B₂Rh₂Sr [No. 70] by HSE06 -> calculated band gap 0.00 eV
La₂O(110) surface [No. 123], slab thickness = 10.2 Å by HSE06 -> density of states within about 0.2 eV of the Fermi level 0.784 states/eV per atom
Ge₆PbSi₅ [No. 156], neutral Ge vacancy defect (site 2 of 6), 36-atom supercell by EV93 -> density of states within about 0.4 eV of the Fermi level 0.172 states/eV per atom
Al₂CuNi₂Ti(010) surface [No. 38], slab thickness = 8.5 Å by EAM (force field) -> surface energy 1.26 J/m²
Ba₂Ir₃RhSn₄ [No. 115], neutral Sn vacancy defect (site 3 of 3), 30-atom supercell by r²SCAN -> mean outward shift of the defect site's first shell of neighbours -0.149 Å, largest shift of a host atom 0.362 Å
Ba8AgAs5 [I-4], neutral Ag-on-As antisite (site 2 of 2), 28-atom cell, from the pure elements by MACE-MPA-0 (machine-learned potential) -> formation energy 2.10 eV
Al₂Ga₃NP₄ [No. 5] by PBEsol (remark: doubtful) -> mean electron effective mass 0.32 electron masses
GaNbO4 [Pnc2], (010) surface, 7.0 Å film by optPBE-vdW -> ionization potential 9.06 eV